Simulation summary

BaSrMgH6 in P3m1, No. 156 by TASK → computed band gap 4.7 eV
Fe2PtPd in P2/m, Mo substituting for Fe (site 1 of 3), 1 in 16 by r2SCAN meta-GGA (remark: doubtful) → density of states within about 0.4 eV of the Fermi level 0.597 states/eV per atom, spin polarisation near the Fermi level -41.93 %, net spin moment of the cell 50.56 μB, largest spin moment on one atom 3.210 μB
Y2Sc4Sn3O2 in I4/mmm by HSE06 hybrid DFT → computed band gap 0.0 eV
Y2Ni2Sn(010) in Immm, No. 71, slab thickness = 8.3 Å by r²SCAN+rVV10 → computed band gap 0.0 eV